First-principles data

Hg3TeSe2 [No. 9] was studied in r2SCAN+rVV10, where its shear modulus equals 13 GPa and its Young's modulus equals 35 GPa. Mg3ZnTe4 [No. 215] was studied in r²SCAN, where its shear modulus equals 16 GPa and its Young's modulus equals 41 GPa. Within r2SCAN+rVV10, Ag2HgSnTe2S2 [C2] is found to have a shear modulus of 13 GPa and a Young's modulus of 35 GPa. OsP4 [No. 20] was studied in r²SCAN, where its shear modulus equals 126 GPa and its Young's modulus equals 303 GPa. Ca2Pd2Bi [No. 43] was studied in r²SCAN, where its shear modulus equals 19 GPa and its Young's modulus equals 52 GPa. CaV2O6 [No. 12] was studied in r²SCAN, where its shear modulus equals 43 GPa and its Young's modulus equals 106 GPa. Within r²SCAN, MnGa2O2F4 [No. 136] is found to have a shear modulus of 60 GPa and a Young's modulus of 158 GPa. CuZnGaSe3 [No. 8] was studied in r²SCAN, where its shear modulus equals 31 GPa and its Young's modulus equals 80 GPa. FeGeO3 clinopyroxene [No. 15] was studied in r2SCAN+U, where its shear modulus equals 53 GPa and its Young's modulus equals 139 GPa. Within r²SCAN, HfPtSi [No. 62] is found to have a shear modulus of 111 GPa and a Young's modulus of 281 GPa. NbO2I [Pnma] was studied in r2SCAN+D4, where its shear modulus equals 26 GPa and its Young's modulus equals 64 GPa. Within r²SCAN, TaW2C2 [No. 166] is found to have a shear modulus of 153 GPa and a Young's modulus of 400 GPa. TlIn3S5 [No. 12] was studied in r2SCAN+rVV10, where its shear modulus equals 19 GPa and its Young's modulus equals 49 GPa. NaCrP2S6 [No. 14] was studied in r²SCAN, where its shear modulus equals 9 GPa and its Young's modulus equals 24 GPa. TeSe5 [C2] was studied in r2SCAN+rVV10, where its shear modulus equals 12 GPa and its Young's modulus equals 31 GPa. Y2VO5 [No. 15] was studied in r2SCAN+U, where its shear modulus equals 50 GPa and its Young's modulus equals 127 GPa. Within LDA, Th2CN [No. 166] is found to have a shear modulus of 86 GPa and a Young's modulus of 221 GPa. Within r²SCAN, LaAuO2 [R-3m] is found to have a shear modulus of 20 GPa and a Young's modulus of 55 GPa. Within r²SCAN, Tm4ZrN5 [C2/m] is found to have a shear modulus of 157 GPa and a Young's modulus of 376 GPa. Sn5Te6 [No. 166] was studied in r2SCAN+rVV10, where its shear modulus equals 12 GPa and its Young's modulus equals 34 GPa. Within r²SCAN, Ti3WC4 [No. 166] is found to have a shear modulus of 216 GPa and a Young's modulus of 521 GPa. Within r2SCAN+rVV10, Ho2Mg [No. 63] is found to have a shear modulus of 18 GPa and a Young's modulus of 48 GPa. SrAlGeF [P3m1] was studied in r²SCAN, where its shear modulus equals 39 GPa and its Young's modulus equals 96 GPa. NiTa2O6 [No. 136] was studied in r2SCAN+U, where its shear modulus equals 95 GPa and its Young's modulus equals 249 GPa.